Computed values

Within PBEsol with a finer k-mesh on r²SCAN+rVV10 geometries, a shorted capacitor of polar (Pca21) Hf0.5Zr0.5O2 (001) between W(110) electrodes (8 cation planes thick, ordered alloy, bcc W strained to fit the film, abrupt single-domain model, polarization counted from cubic fluorite, polarized from bottom to top, with one added O atom between cation planes 2 and 3 from the bottom, one per 79 Å², neutral cell) (remark: not checked against measurements; the added atom left the layer that it was put in) is found to have a formation energy of the added O (relative to O2 at 0 K, uncorrected) of -0.95 eV.

(001)-oriented polar orthorhombic Hf0.5Zr0.5O2 (space group Pca2_1) between short-circuited titanium-terminated TiN(111) electrodes (8 cation planes thick, ordered alloy, rock-salt TiN strained to fit the film, abrupt single-domain model, polarization counted from cubic fluorite, polarized from bottom to top, with one added O atom between cation planes 5 and 6 from the bottom, one per 79 Å², neutral cell) was studied in RPBE on r²SCAN+rVV10 geometries (remark: not checked against measurements; the added atom left the layer that it was put in; the film became distorted at an interface), where its formation energy of the added O (relative to O2 at 0 K, uncorrected) equals -3.90 eV.